DFT results

Crystal, System, Method, Remark, Work function Φ of the uncoated substrate [eV]
bare Al(111), "ordered monolayer of the phosphonic acid C6H2F5O3P (R-PO(OH)2 → RPO3H* + ½ H2, R = pentafluorophenyl), 2.9 molecules per nm², 1 per cell", r²SCAN+rVV10 on rev-vdW-DF2 geometries, not checked against measurements, 4.14
clean Ir(111), "ordered monolayer of the carboxylic acid C7HF5O2 (R-COOH → RCOO* + ½ H2, R = pentafluorophenyl), coverage 2.62 molecules nm⁻², 1 per surface cell", r²SCAN+rVV10 on rev-vdW-DF2 geometries, not checked against measurements, 5.64
clean Ta(110), "ordered monolayer of the carboxylic acid C12H22O2 (R-COOH → RCOO* + ½ H2, R = undec-10-enyl), coverage 3.72 molecules nm⁻², 2 per surface cell", r²SCAN+rVV10 on rev-vdW-DF2 geometries, not checked against measurements, 5.01
clean Pt(111), "ordered monolayer of the phosphonic acid C8H19O3P (R-PO(OH)2 → RPO3H* + ½ H2, R = octyl), coverage 4.28 molecules nm⁻², 2 per surface cell", optB88-vdW on rev-vdW-DF2 geometries, not checked against measurements; noisy by about 0.05 eV, 6.00